formula	system	theory	remark	result
α-cristobalite SiO2(101) with 4.9 single silanols per nm²	gain peak (mostly the O-H stretch of OH bonded to Si) in the infrared difference spectrum (after less before, reacting groups only, field normal to the surface, 20 cm-1 line width) of the step O-H* + SiH2I2 → O-SiH2I* + HI, 1.6 nm² cell	r2SCAN+rVV10	not checked against measurements; the product may have lower forms	infrared intensity gained (per cell, as that of one line of the same height) 37 km/mol
the reaction HCHO* → HCO* + H* on Al/Cu-terminated η2-CuAl(001) (axes b < c < a)	-	optB88-vdW//rev-vdW-DF2	not checked against measurements	reaction energy (each species adsorbed separately) 0.66 eV
Ge(110) with a monolayer of H (one on each outermost Ge atom)	etch step (*Ge)(*GeH)2Ge(CH3) + H2O(g) → (*Ge)(*GeH)Ge(CH3)(OH) + *GeH2 (H2O breaking the Ge-Ge chain bond), computational cell spanning 1.36 nm² in the surface plane	RPBE//r2SCAN+rVV10	r2SCAN+rVV10 missed its lab check on barriers; a higher saddle may lie on the way; the saddle covers only part of the step	activation barrier (from the adsorbed state) 2.72 eV; transition-state energy (relative to the separated reactants) 2.72 eV; reverse barrier 0.71 eV
WOF4(g) + 3 HCOOH(g) → W(s) + 3 CO2(g) + H2O(g) + 4 HF(g)	-	CCSD(T) with measured sublimation enthalpies	-	reaction enthalpy at 298 K 1.06 eV
hydroxylated (001) surface of monoclinic ZrO2 with 7.5 bridging OH groups per nm²	Si atom (in C3H9Si; bonded to 3 C, and to O of the surface) of reacted SiMe3Cl (split into C3H9Si (on O) and Cl (on Zr)), coverage 0.93 × 10¹⁴ cm⁻²	r2SCAN ΔSCF on r2SCAN+rVV10 geometries	its lab check passed, but had no case like this; other products may be lower	core-level Si 2p3/2 binding energy (from the vacuum level of the adsorbate-free surface, calibrated to one measured line) 105.74 eV
monoclinic cobalt monogermanide	-	DFT-r2SCAN	not checked against measurements	Fermi surface area summed over both spins 25.4 Å⁻²; mean Fermi velocity 4.82 ×10⁵ m/s; density of states at the Fermi level 0.478 states/(eV atom)
aqueous cleavage of the Si-O bond of Si(OH)3-OSO2OH (a cluster model of SiO2 in sulfuric acid) by H2PO4⁻	3 added explicit waters, c(etchant) = 1 mol/L, along the associative path	PBE0-D3(BJ)/SMD//B3LYP-D4	this method missed its lab check	Gibbs energy of the reactant complex relative to the separated reactants (25 °C) -71.8 kJ/mol; Gibbs energy of the first transition state relative to the separated reactants (Si-O forms, 25 °C) -40.0 kJ/mol; Gibbs energy of the intermediate relative to the separated reactants (adduct, 25 °C) -59.8 kJ/mol; Gibbs energy of the second transition state relative to the separated reactants (Si-O breaks, 25 °C) -46.1 kJ/mol; Gibbs energy of the product complex relative to the separated reactants (25 °C) -99.7 kJ/mol
hafnon (hafnium silicate)	missing Hf atom neighboring substitutional P on the Si site, charge state -3	DFT-r2SCAN	such values missed their lab check	initial-state O 1s binding-energy shift from the perfect crystal (mean over 2 atoms 1.4 Å from the defect's centre) -0.86 eV; initial-state O 1s binding-energy shift from the perfect crystal (mean over 2 atoms 2.5 Å from the defect's centre) -2.21 eV; initial-state O 1s binding-energy shift from the perfect crystal (mean over 2 atoms 2.8 Å from the defect's centre, the lower in value of 2 sorts there) -2.09 eV; initial-state O 1s binding-energy shift from the perfect crystal (mean over 2 atoms 2.8 Å from the defect's centre, the higher in value of 2 sorts there) -0.09 eV; initial-state O 1s binding-energy shift from the perfect crystal (mean over 2 atoms 3.9 Å from the defect's centre) -1.95 eV; initial-state Si 2p binding-energy shift from the perfect crystal (one atom 4.5 Å from the defect's centre) -1.45 eV
a-In-Zn-O (cation ratio In:Zn = 1:2)	O atom (bonded to 2 In and 2 Zn; 3.69 Å from the defect) at an O vacancy holding one H (charge -1; as H on metal; the missing O was bonded to 2 In and 2 Zn; nearest metals Zn at 1.9 Å, In at 2.1 Å, In at 2.3 Å, Zn at 2.7 Å and Zn at 3.2 Å)	LAK on r2SCAN geometries	such values missed their lab check; a learned potential made the glass; it may ionize in a larger cell; metals trap two of the electrons, and in HSE06 such forms are almost never as stable as charge +1	quadrupole coupling C_Q of ¹⁷O 1.17 MHz
a free-standing (110) film of 4 cation layers cut from non-polar orthorhombic (Pbcn) Hf0.5Zr0.5O2	indexed on a 5.0 × 5.7 × 5.2 Å cell, Hf and Zr in alternate planes, with 3 H2O taken up on each face per 39 Å² cell	r2SCAN+rVV10	not checked against measurements; it may have no barrier to the lower form; some molecules are loosely bound and turn easily; sensitive to the arrangement of H; only metastable	mean bond length of O bound to 3 cations (at the face with the lower vacuum level) 2.11 Å; mean Bader charge of O bound to 3 cations (at the face with the lower vacuum level) -1.33 e; mean bond length of OH bound to 1 cation (at the face with the lower vacuum level) 2.09 Å; mean Bader charge of OH bound to 1 cation (at the face with the lower vacuum level) -0.68 e; mean bond length of OH bound to 2 cations (at the face with the lower vacuum level) 2.17 Å; mean Bader charge of OH bound to 2 cations (at the face with the lower vacuum level) -0.70 e
a-In–Ga–Zn–O with cation ratio In:Ga:Zn = 1:4:1	Ga atom (bonded to 4 O; 3.63 Å from the defect) at an O vacancy holding two H (charge 0; as two H on metals; the missing O was bonded to 1 In, 1 Ga and 2 Zn; nearest metals Zn at 1.9 Å, Zn at 2.0 Å, In at 2.2 Å, Ga at 2.3 Å and Ga at 3.6 Å)	DFT-r2SCAN	such values missed their lab check; a learned potential made the glass; includes a lasting rearrangement of the glass	quadrupole coupling C_Q of ⁷¹Ga 24.5 MHz; field-gradient asymmetry η 0.54
corundum (alumina)	substitutional Cr on the Al site, charge +1, spin 1, about C1 symmetry, nucleus: Al with 6 O at 1.83 to 2.02 Å, 2.83 Å from the atom with the most spin	PBEsol on HSE06 geometries	the isotropic part lacks core polarization	isotropic ²⁷Al hyperfine coupling a 4.46 MHz; axial ²⁷Al hyperfine coupling b (A∥ = a + 2b) 0.93 MHz
aqueous Si-Si bond oxidation reaction SiH(SiH3)(OH)-SiH3 + H2SO5 (cluster model of silicon)	multi-step oxidation pathway, 3 extra explicit waters, 1 mol L⁻¹ pre-associated etchant	ωB97M-V/C-PCM//B3LYP-D4	this method missed its lab check; the change with temperature is unreliable; probably too high, as this functional overestimates saddles with a long O-O bond	log10 of the Eyring rate per bond in s⁻¹ (80 °C, 1 mol/L of preassociated etchant) -3.4; log10 of the Eyring rate per bond in s⁻¹ (130 °C, 1 mol/L of preassociated etchant) -2.4
non-crystalline In2O3	reaction In-O + NH3 → In-NH2 + H-O of one molecule with one In-O bond, a single bond of length 2.21 Å selected for low TS energy, target In bound to 5 O, departing O bound to 4 In at 86°, 94° and 146° from the bond	r2SCAN+rVV10	barely checked against measurements; a learned potential made the glass; other bonds change too; probably about 0.2 eV too low, to judge by coupled cluster on molecules; the search is unsure in glasses with a metal	activation barrier (from the molecule's lowest state beside the bond) 0.31 eV
the reaction N2O* → N2* + O* on Ru(0001) precovered with 1.3 dmpd per nm²	1.59 nm² cell, dmpd: 2,4-dimethylpentadienyl	r2SCAN+rVV10//rev-vdW-DF2	the same calculation in rev-vdW-DF2 missed its lab check on clean surfaces' barriers	activation barrier from the adsorbed reactant 0.19 eV; reverse activation barrier from the separately adsorbed products 2.94 eV; energy of the transition state relative to the gas-phase reactant -1.47 eV
a-In–Ga–Zn–O with cation ratio In:Ga:Zn = 1:1:2	Ga atom (bonded to 4 O; 3.24 Å from the defect) at an O vacancy holding two H (charge 0; as two H on metals; the missing O was bonded to 1 Ga and 2 Zn; nearest metals Ga at 1.9 Å, Zn at 1.9 Å, Zn at 2.1 Å, Zn at 3.1 Å and Ga at 3.3 Å)	LAK on r2SCAN geometries	such values missed their lab check; a learned potential made the glass	quadrupole coupling C_Q of ⁷¹Ga -6.8 MHz